First-principles data

* NiAl3 in #47: PBEsol calculated electronic band gap 0.00 eV [expt.: NiAl3 (Pnma): band gap 0 eV (metallic, no gap)]
* InGa2Sc3N6 in #38, +1% biaxial strain in the (001) plane: HLE16 calculated direct band gap 0.768 eV
* InAl4Sb4As in I-4: LDA E_form -0.20 eV per atom
* MnFeCoNi5 in #38: r2SCAN calculated electronic band gap 0.00 eV
* CdSe in #166: HSE06+D3 calculated direct band gap 1.343 eV, G_H 11.30 GPa, E_VRH 29.45 GPa, C11 75.06 GPa, C12 37.42 GPa, C13 7.38 GPa [expt.: CdSe (P63mc): shear modulus 15 GPa (polycrystal, 298 K), Young's modulus 42 GPa; CdSe (hexagonal, P63mc): band gap 1.75 eV (293 K)]
* ZrHfSe2Te2 in P2/m: r2SCAN+rVV10 average nearest-neighbor distance at the 6-coordinate Hf site 2.809 angstrom
* PbMgPF in #129, on the lattice of BaMgPF: LDA (VWN) calculated direct band gap 1.066 eV
* CsHgInCl6 in #149: PBEsol calculated electronic band gap 2.86 eV